First-principles data

Q: What does PBEsol give for GaSb in F-43m (in tension along [210], other stresses relaxed) (remark: the same calculation in r2SCAN missed its lab check)?
A: The ideal strength in tension (first peak of the true stress vs. strain curve) is 8.42 GPa.

Q: What does HSE06 ΔSCF give for an O atom (bonded to 1 Al at 1.78 Å and 2 Ga at 1.87 to 2.08 Å; 2.1 Å from the defect's centre; 0.4 Å into the amorphous Al2O3 from the interface) at a Ga dangling bond (backed by two As and one O) (charge -1; 0.1 Å into the GaAs from the interface) in a stack of Al₂O₃ on gallium-terminated (001) GaAs (remark: atoms' shifts narrowly missed their lab check; one small model of the interface)?
A: The O 1s XPS peak shift toward higher binding energy from the average position inside the amorphous Al₂O₃ before the defect is introduced is -2.12 eV.

Q: What does B3LYP-D4/C-PCM give for the fourth transition state in the aqueous cleavage of the Si-Si bond of SiH(SiH3)F-SiH3 (a cluster model of silicon) by NH2O⁻ (3 further explicit waters, etchant at 1 mol/L, associative path; at this point: H transfer)?
A: The distance between the central Si and the leaving Si is 4.319 Å and the imaginary frequency magnitude is 596 1/cm.

Q: What does LDA give for a vertically stacked bilayer of PtSSe over ZrS₂ (PtSSe ordered S-Pt-Se from below) at the midway point between AbC AbC and AbC BcA stacking (stacking order: bottom → top, anions: uppercase, in-plane lattices: strained to match) (remark: not checked against measurements)?
A: The total energy referenced to the AbC AbC stacking order is 49.67 meV per unit cell, the d_int (distance between the layers' facing atomic planes) is 2.854 Å and the ΔV (top vacuum − bottom vacuum) is 683.3 mV.

Task: estimate the LAK on r2SCAN geometries result for a Zn atom (bonded to 4 O; 3.40 Å from the defect) at an O vacancy (charge +2; the missing O was bonded to 4 Zn; nearest metals Zn at 2.1 Å, Zn at 2.4 Å, Zn at 2.6 Å, Zn at 3.0 Å and Ga at 3.2 Å) in amorphous GaZnO_x (Ga/Zn = 1/5) (remark: such values missed their lab check; a learned potential made the glass; includes a lasting rearrangement of the glass).
Answer: ⁶⁷Zn quadrupolar coupling constant C_Q 30.1 MHz

Task: estimate the RPBE//rev-vdW-DF2 result for the reaction Mo(CH2CHCHCH2)3* + O* → Mo(CH2CHCHCH2)2(CH2CHCCH2)* + OH* on Mo(110) precovered with 9.1 O per nm² (1.75 nm² cell).
Answer: activation energy relative to the separately adsorbed reactants 0.92 eV

Q: What does HSE06 give for the B(Si)–Ge(Si) center in 4H-SiC in P6₃mc, hexagonal (4H polytype, charge 0, spin 1/2, on the hexagonal site of Si and the hexagonal site of Si, about C1 symmetry, nucleus: B with 3 C at 1.64 to 1.67 Å, part of the defect, 2.42 Å from the atom with the most spin) (remark: in a test radical the isotropic part was over 25% off the all-electron value)?
A: The isotropic hyperfine parameter a for ¹¹B is -2.37 MHz and the ¹¹B anisotropic hyperfine constant b (A∥ = a + 2b) is 1.93 MHz.

Q: What does rev-vdW-DF2 give for Mo_2 supported on Si(100)(2×1)-H, two H per dimer (one on each dimer atom) (lowest-energy configuration found, surface reaction allowed) (remark: the same calculation in r2SCAN+rVV10 missed its lab check; an atom lies within the surface; the lowest form lies wholly beneath the top layer; it reacts with the surface, and a lower structure may well be missing)?
A: The Eb = [n E_adatom/slab − E_cluster/slab − (n − 1) E_slab]/n is 0.20 eV and the E_f/atom, referenced to the bulk metal is 2.42 eV.

Q: What does r2SCAN give for an O atom (bonded to 3 In and 1 Ga; 3.92 Å from the defect) at an O vacancy (charge 0; the missing O was bonded to 3 In and 1 Ga; nearest metals In at 1.8 Å, In at 2.0 Å, Ga at 2.1 Å, In at 2.7 Å and Ga at 3.7 Å) in amorphous InGaO_x (In/Ga = 3/1) (remark: not checked against measurements; a learned potential made the glass; it may ionize in a larger cell; with the core hole its sign may differ)?
A: The initial-state ΔBE(O 1s) vs. the O mean in the defect-free film is -0.05 eV and the O 1s binding energy shift in the initial-state approximation, relative to the same atom without the defect is 0.20 eV.

Q: What does RPBE ΔSCF on r2SCAN+rVV10 geometries give for a C atom (in C12H30MoN4; bonded to 3 H and N; one of 4 alike) of reacted Mo(NtBu)2(NMe2)2 (split into C10H24MoN3 (on W) and C2H6N (on W)) on bare W(110) (coverage 0.67 per nm²) (remark: its lab check passed, but had no case like this; other products may be lower)?
A: The C 1s binding energy (referenced to the Fermi level, calibrated to one measured line) is 285.15 eV.

Q: What does HSE06 give for a Ge monovacancy near the interface between Al₂O₃ and Ge(001) (in Ge, 4.7 Å from interface 1 (upper Ge(001) face in contact with Al₂O₃), site coordinated by 4 Ge) (remark: one site in one model; one charge is only metastable; not converged with the cell's size; this method missed its lab check)?
A: The 0/-2 CTL referenced to the VBM of amorphous Al₂O₃ is 2.25 eV, the energy from the 0/-2 transition level up to the amorphous Al₂O₃ CBM is 3.19 eV, the E(-1/-2) − EV, with EV of Ge is -0.12 eV, the trap level depth Ec − Et for the -1/-2 transition, relative to Ec of germanium is 0.78 eV, the -1/-2 CTL referenced to the VBM of amorphous Al₂O₃ is 2.16 eV and the energy from the -1/-2 transition level up to the amorphous Al₂O₃ CBM is 3.28 eV.

Q: What does r2SCAN on HSE06 geometries give for the Mg(C)–S(C) center in cubic diamond (C) (charge -1, spin 1/2, about Cs symmetry, nucleus: C with 4 C at 1.53 to 1.55 Å, 2.52 Å from the atom with the most spin, mean of 2 alike) (remark: this charge is never the stable one; probably depends on the cell's size; in a test radical the isotropic part was over 25% off the all-electron value)?
A: The A_iso(¹³C) is 26.8 MHz and the dipolar ¹³C hyperfine coupling constant T (A∥ = a_iso + 2T) is 0.62 MHz.

Q: What does r2SCAN give for V_O near the HfO₂/Ge(001) interface (0.2 Å into the amorphous HfO2 from interface 2, the lower (001) face of Ge against HfO2, at a site bonded to 2 Ge + 1 Hf) (remark: one site in one model; one charge is only metastable; includes a wider rearrangement of the stack; a lower structure may be missing; the same calculation in HSE06 missed its lab check)?
A: The E(+2/0) − EV, with EV of Ge is -0.49 eV.

Q: What does r2SCAN+rVV10 give for Mg-doped polar orthorhombic Hf₀.₇₅Zr₀.₂₅O₂ (Pca2₁) with Mg on 3.12% of cation sites and charge-compensating vacancies on 1.56% of O sites (σ = 0, single SQS configuration, Hf₂₃Zr₈MgO₆₃) (remark: not checked against measurements)?
A: The bulk modulus K (VRH) is 218 GPa and the Hill shear modulus, GH is 111 GPa.

Task: estimate the r2SCAN on HSE06 geometries result for a Tc(Zr) center in monoclinic ZrO₂ in P2₁/c, monoclinic (charge -1, spin 1, about C1 symmetry, nucleus: Zr with 7 O at 2.06 to 2.28 Å, 3.34 Å from the atom with the most spin) (remark: not checked against measurements).
Answer: ⁹¹Zr nuclear quadrupole coupling constant (NQCC) -27.4 MHz

Q: What does rev-vdW-DF2 give for atomic N adsorbed on Ru(0001) precovered with 1.3 cod per nm² (1.59 nm² cell, cod: 1,5-cyclooctadiene)?
A: The nearest-neighbour N_ads–Ru_surf distance is 1.92 Å.